Task: estimate the DFT-r2SCAN result for Mn3Ca3N5 (space group P-1, triclinic).
Answer: stiffness matrix element C45 2.9 GPa, stiffness matrix element C46 -10.5 GPa and stiffness matrix element C56 -5.7 GPa